Simulation summary

Calculations on TiCo3Pt5 (space group Imm2, no. 44) (on the lattice of TiCo3Ni5) with PBEsol yield a density of states within about 0.2 eV of the Fermi level of 0.863 states/eV per atom. With r²SCAN, we obtain for Mg3Lu4Ga (space group P4/mmm) a density of states within about 0.2 eV of the Fermi level of 0.730 states/eV per atom. Calculations on WNb2S6 (space group P-6m2, no. 187) with BEEF-vdW yield a density of states within about 0.2 eV of the Fermi level of 0.629 states/eV per atom. With PBEsol, we obtain for TaWIrNi5 (space group Amm2, no. 38) a density of states within about 0.2 eV of the Fermi level of 0.686 states/eV per atom. Calculations on ScPtCuAl (space group F-43m, no. 216) with HSEsol+SOC yield a density of states within about 0.2 eV of the Fermi level of 0.366 states/eV per atom and a mean Fermi velocity of 6.551 10⁵ m/s. Calculations on Cu6In2SnSb (space group Pmm2, no. 25) (on the lattice of Ni6In2SnSb) with optB86b-vdW yield a density of states within about 0.2 eV of the Fermi level of 0.291 states/eV per atom. With HSEsol+SOC, we obtain for CaLaIrZn (space group Amm2, no. 38) a density of states within about 0.2 eV of the Fermi level of 0.534 states/eV per atom and a mean Fermi velocity of 3.939 10⁵ m/s. With MS1, we obtain for BaPdSb (space group P6_3/mmc, no. 194) a density of states within about 0.2 eV of the Fermi level of 0.821 states/eV per atom. With vdW-DF2, we obtain for Hf2Pt2Co2ZnGa (space group P-4m2, no. 115) (at 3 GPa) a density of states within about 0.2 eV of the Fermi level of 0.657 states/eV per atom, a spin polarisation near the Fermi level of -20.22 % and a largest spin moment on one atom of 0.952 μB. Calculations on TaCo2Al5 (space group I4/mmm, no. 139) (at 6 GPa) with TM yield a density of states within about 0.2 eV of the Fermi level of 0.163 states/eV per atom. With LDA, we obtain for cubic perovskite BaNbO3 (+1% biaxial strain in the (111) plane) a density of states within about 0.2 eV of the Fermi level of 0.238 states/eV per atom, an energy relative to the unstrained cell of 2.504 meV/atom and a mean in-plane stress, positive in tension of 3.203 GPa. With r²SCAN, we obtain for Ti5C4 (space group I4/m, no. 87) (on the lattice of Ti5N4) a density of states within about 0.2 eV of the Fermi level of 0.263 states/eV per atom. Calculations on Ni2AuSn4 (space group R-3m) (+1.2% biaxial strain in the (11-20) plane) with r²SCAN yield a density of states within about 0.2 eV of the Fermi level of 0.365 states/eV per atom, an energy relative to the unstrained cell of 2.990 meV/atom and a mean in-plane stress, positive in tension of 1.960 GPa. Calculations on TaNbW4 (space group C2/m) with WC yield a density of states within about 0.2 eV of the Fermi level of 0.376 states/eV per atom. With r²SCAN, we obtain for Ru5Pt3 (space group C2/m, no. 12) (on the lattice of Fe5Pt3) a density of states within about 0.2 eV of the Fermi level of 0.976 states/eV per atom. Calculations on Ru2Co2Ni3 (space group Cmmm, no. 65) with BEEF-vdW yield a density of states within about 0.2 eV of the Fermi level of 1.466 states/eV per atom, a spin polarisation near the Fermi level of -33.72 % and a largest spin moment on one atom of 1.758 μB.